DFT results

formula	space group	system	method	remark	ionization potential [eV]
Pb$_{2}$KC$_{2}$O$_{6}$F	P6$_{3}$/mmc, #194	free-standing 2D crystal, layer number N = 1	LDA	-	5.53
Ag2AlF5	-	(010) film, about 14 Å thick (on the ordered crystal's own axes), with Br for the outermost F	PBEsol	-	6.45
GaInSe$_{2}$	Pmma, #51	free-standing 2D crystal, layer number N = 1	LDA	-	5.77
SnGeS2Se2	P21/m	sheet, 3 layers	HSE06	doubtful	6.69
Ga$_{2}$In$_{2}$BAs$_{5}$	R3m, #160	(11$\bar{2}$0) surface, d$_{slab}$ = 6.0 Å	LDA	-	4.73
SrB$_{2}$C$_{2}$	P4/mbm, #127	(100) surface, d$_{slab}$ = 8.1 Å	PBEsol	-	4.25
Ge2HfTiO6	R3m	(11-20) surface, 11.2 Å film	r2SCAN	-	4.46
CdMgS$_{2}$	-	(010) thin film, ≈13 Å thick, Mg → Zn substitution at the outermost Mg sites	PBEsol	-	5.39